First-principles data

Calculations on Si substituting for Cu at the coincidence interface of Al-terminated θ-CuAl2(001) with O-terminated α-quartz SiO2(0001) (solute replacing the most compressed Cu atom, one per 1.08 nm², 3:5 surface-cell coincidence, 15° rotation, strain on SiO2 3.5% and -0.4%) with r²SCAN (remark: not checked against measurements; an idealized interface, with no sites tried inside the SiO2; the partner has distorted) yield a solute segregation energy, referenced to a substitutional site in bulk CuAl2 (negative values favour segregation) of 0.13 eV.
With r²SCAN, we obtain for the W_Al substitutional defect at the (101) symmetric [010]-tilt grain boundary in θ-CuAl2 (on the most open Al site of the GB, 1 solute/0.92 nm²) (remark: not checked against measurements; a lower structure of the clean boundary exists) a solute segregation energy, referenced to a substitutional site in bulk CuAl2 (negative values favour segregation) of 0.25 eV.